Calculations on a neutral Si-on-Sn antisite defect (SiSn) in rhombohedral PbSi₆Sn (#160) (relative to the pure elements, supercell of 32 atoms) with MACE-MPA-0 (machine-learned potential) yield a formation energy E_f of -0.16 eV.

With r²SCAN+rVV10, we obtain for a neutral Sn-on-Ge antisite defect (SnGe) in tetragonal Ge₂SiSn (#115) (relative to the pure elements, supercell of 32 atoms) a formation energy E_f of 0.30 eV.

With BLYP, we obtain for a neutral In vacancy (VIn) (site 5 of 6) in monoclinic As₅In₆P (#8) (relative to the pure elements, supercell of 36 atoms) (remark: doubtful: it includes the strain energy of another functional's geometry) a formation energy E_f of 2.36 eV.

Calculations on a neutral S vacancy (VS) (next to 2 Mo and 1 Re) in a sheet of MoReS₄ (relative to the pure elements, supercell of 36 atoms) with DFT-PBE (remark: doubtful: it includes the strain energy of another functional's geometry) yield a formation energy E_f of 0.97 eV.

With PBE+D3(BJ), we obtain for a neutral Hf vacancy (VHf) (next to 3 Se and 3 Te) in trigonal Hf₂SSe₂Te (#156) (relative to the pure elements, supercell of 24 atoms) a formation energy E_f of 4.75 eV.

Calculations on a neutral La vacancy (VLa) in tetragonal AsCrLaS (#129) (relative to the pure elements, supercell of 32 atoms) with MACE-MPA-0 (machine-learned potential) yield a formation energy E_f of 5.56 eV.

Calculations on a neutral Zr vacancy (VZr) (site 1 of 2) in orthorhombic HfO₈Zr₃ (#38) (relative to the pure elements, supercell of 24 atoms) with DFT-PBEsol (remark: doubtful) yield a formation energy E_f of 17.05 eV.

With DFT-PBE, we obtain for a neutral N vacancy (VN) (site 1 of 2) in rhombohedral CN₄Ti₅ (#166) (relative to the pure elements, supercell of 40 atoms) a formation energy E_f of 2.55 eV.

With DFT-PBE, we obtain for a neutral Al-on-Cu antisite defect (AlCu) in 2H-copper(I) aluminate (relative to the pure elements, supercell of 32 atoms) a formation energy E_f of -0.39 eV.

Calculations on a neutral Ga vacancy (VGa) in rhombohedral GaInTe₂ (#166) (relative to the pure elements, supercell of 28 atoms) with MACE-MPA-0 (machine-learned potential) yield a formation energy E_f of 0.35 eV.

With DFT-PBE, we obtain for a neutral N-on-Al antisite defect (NAl) (site 2 of 2) in orthorhombic Al₂GaN₃ (#36) (relative to the pure elements, supercell of 24 atoms) a formation energy E_f of 9.00 eV.

Calculations on a neutral O vacancy (VO) (site 1 of 2) in rhombohedral BiNa₂NbO₆ (#146) (relative to the pure elements, supercell of 30 atoms) with DFT-PBEsol yield a formation energy E_f of 0.94 eV.

With DFT-r2SCAN, we obtain for a neutral F vacancy (VF) in rhombohedral CrF₃ (chromium trifluoride) (#167) (fluorine-rich, 32 atoms/cell) a formation energy E_f of 5.20 eV.

Calculations on a neutral W vacancy (next to 8 Al and 2 Pt) in W2PtCuAl8 (P4/mmm) (24-atom cell, from the pure elements) with DFT-r2SCAN yield a formation energy E_f of 2.53 eV.

With DFT-PBE, we obtain for neutral interstitial Zr (Zrᵢ) in tetragonal Pb₂ZrTiO₆ (PZT 50/50) (#99) (relative to the pure elements, supercell of 30 atoms) (remark: doubtful) a formation energy E_f of 2.33 eV.

With PET-MAD-S 1.6 (machine-learned potential), we obtain for a neutral Ta-on-Mo antisite defect (TaMo) (next to 8 Al, 3 Cu and 1 Mo) in monoclinic Al₆Cu₂Mo₂Ta (#8) (relative to the pure elements, supercell of 33 atoms) a formation energy E_f of 0.07 eV.

Calculations on a neutral As vacancy (site 2 of 3) in Ga4As3Sb (R3m) (32-atom cell, from the pure elements) with DFT-PBE yield a formation energy E_f of 2.71 eV.

With rVV10, we obtain for a neutral N vacancy (VN) (site 6 of 8) in monoclinic Ge₃N₈Si₃ (#6) (relative to the pure elements, supercell of 28 atoms) (remark: doubtful: it includes the strain energy of another functional's geometry) a formation energy E_f of 3.04 eV.

With DFT-PBE, we obtain for a neutral Si vacancy (Vac_Si) (site 1 of 2) in trigonal C₂SiV (#156) (relative to the pure elements, supercell of 32 atoms) a formation energy E_f of 5.82 eV.

With DFT-PBEsol, we obtain for a neutral Zr-on-Al antisite (next to 8 Al, 2 W and 2 Zr) in ZrWAl6 (C2/m) (under +1% of biaxial strain in the (001) plane ({101} on the underlying tetragonal axes), 24-atom cell, from the pure elements) a formation energy E_f of 0.08 eV.

Calculations on a neutral C vacancy (site 4 of 4) in Si2C3 (I-4m2) (50-atom cell, C-rich) with PBEsol+D3 (remark: doubtful: it includes the strain energy of another functional's geometry) yield a formation energy E_f of 3.28 eV.

Calculations on a neutral S-on-Se antisite defect (SSe) (site 2 of 3) in trigonal SSe₃W₂ (#156) (relative to the pure elements, supercell of 24 atoms) with DFT-PBE (remark: doubtful: it includes the strain energy of another functional's geometry) yield a formation energy E_f of -0.54 eV.

With DFT-r2SCAN, we obtain for a neutral Ge vacancy (VGe) in orthorhombic GePt₂Si (#26) (relative to the pure elements, supercell of 32 atoms) a formation energy E_f of 0.60 eV.

Calculations on a neutral O vacancy (VO) (site 6 of 6) in rhombohedral In₂O₆Zn₃ (#160) (relative to the pure elements, supercell of 33 atoms) with DFT-r2SCAN (remark: doubtful: it includes the strain energy of another functional's geometry) yield a formation energy E_f of 4.53 eV.